Calculated properties

## PtCoNi2Al4 (Amm2)
r²SCAN results
density of states N(E) averaged over approximately EF ± 0.2 eV: 0.372 states/eV per atom
spin polarization P close to the Fermi level: -15.14 %
largest local spin magnetic moment μ_spin: 1.142 μ_B

## InGeTe3 (P-31m)
r²SCAN results
remark: doubtful: it includes the strain energy of another functional's geometry
formation enthalpy: -0.27 eV atom⁻¹

## SrBi2O4 (C2/m), biaxial ε∥ = -3%, (100) plane
DSH results
calculated band gap Eg: 4.82 eV

## La2Pd4P3 (I-4m2)
HSE06 results
density of states N(E) averaged over approximately EF ± 0.2 eV: 0.177 states/eV per atom
Hill-averaged shear modulus GH: 53.86 GPa
VRH Young's modulus: 141.9 GPa
C11: 216.1 GPa
C12: 80.91 GPa
C13: 85.30 GPa

## MnSn2 (I4/mcm)
PBEsol results
lattice parameter a: 6.505 Å
unit-cell edge length c: 5.319 Å
ρ_calc: 8.627 g/cc
mean nearest-neighbor separation: 2.734 Å
minimum distance from Sn to its nearest neighbors: 2.771 Å
maximum first-shell Sn–neighbour separation r_max: 3.438 Å
measured: a = 6.66, c = 5.44 Å (CuAl2 type, X-ray diffraction)

## Mg2ZnO3 (I4/mmm), biaxial ε∥ = +1%, (100) plane
PBEsol results
average electron effective mass: 0.28 m₀

## K2NiH4 (I4/mmm), [001], [100] shear strain component = +1.5%
DD-PBE0 results
calculated Eg (direct): 4.719 eV

## Ba2IrAu (R3m), biaxial ε∥ = +1.2%, (0001) plane
PBEsol results
remark: doubtful: the average over energy may be far from the value at the Fermi level itself, and can even change the other way
density of states N(E) averaged over approximately EF ± 0.2 eV: 0.666 states/eV per atom

## ZrIr2Au (P4/mmm), +2% axial strain in the [001] direction
PET-OMAD-S (machine-learned potential) results
ΔE vs. the undeformed cell: 4.985 meV per atom
axial stress under uniaxial loading (tensile positive): 5.134 GPa

## IrC6N6H3 (P-31m)
PET-OMat-S (machine-learned potential) results
volume per atom: 14.1 Å3/atom

## Ti3WO8 (Immm)
HSE06 results
calculated band gap Eg: 0.00 eV

## SrAuO2 (P4/mmm)
LDA+U results
density of states N(E) averaged over approximately EF ± 0.2 eV: 0.120 states/eV per atom

## Zr3Ti3Sn2Ge (P-62m)
r²SCAN results
ρ_calc: 6.725 g/cc
mean nearest-neighbor separation: 2.748 Å
lattice parameter a: 7.333 Å
unit-cell edge length c: 3.856 Å
Ge-site bond length averaged over the 9 nearest neighbours: 2.686 Å

## InSbS3 (P3m1)
r2SCAN+SOC results
directionally averaged hole effective mass (harmonic mean): 0.730 m₀

## Nb2VPt (P42/mmc), opposite spins on successive (110) layers
r²SCAN results
density of states N(E) averaged over approximately EF ± 0.4 eV: 1.001 states/eV per atom
largest local spin magnetic moment μ_spin: 0.597 μ_B

## MnCo5Al6 (Cmmm)
r²SCAN results
calculated band gap Eg: 0.00 eV